Simulation summary

Crystal & Space group & Case & Theory & Thermoelectric power at 900 K and a carrier density of 1e+18 cm⁻³ [μV/K] & Thermoelectric power at 900 K and a carrier density of 1e+19 cm⁻³ [μV/K] & Thermoelectric power at 900 K and a carrier density of 1e+20 cm⁻³ [μV/K] & Thermoelectric power at 900 K and a carrier density of 1e+21 cm⁻³ [μV/K] \\
\hline
CaBi$_2$PdO$_6$ & R3, #146 & hole transport & HSE06 with spin–orbit coupling & 789 & 590 & 393 & 205 \\
Cs$_3$CdH$_5$ & I4/mcm, #140 & hole transport & HSE06 with spin–orbit coupling & 620 & 422 & 232 & 74 \\